* methylated amorphous SiO2 with 2.8 Si-CH3/nm² and 1.4 OH/nm² (model of SiOCH), reaction Ru(tmm)(CO)3 → Ru(tmm)(CO)2* + CO (Ru(tmm)(CO)3 = tricarbonyl(trimethylenemethane)ruthenium) at a full inhibitor layer of (dimethylamino)dimethyl(octyl)silane (bound by SiMe2(nOct)(NMe2) + H* → SiC10H23* + C2H7N; 0.7 per nm²), simulation cell cross-section 1.45 nm²: HSE06-D3(BJ)//r2SCAN+rVV10 (remark: not checked against measurements; one patch of a glass that a learned potential made; the slab may have a lower form) transition-state energy (relative to the separated reactants) 1.42 eV, activation barrier (from the adsorbed state) 2.00 eV, shift of the transition-state energy by the inhibitor (inhibited less uninhibited surface, each at its best site) 0.26 eV, reaction energy (from the separated reactants to the adsorbed products) 1.07 eV, reaction energy (from the separated reactants to the separated products) 1.30 eV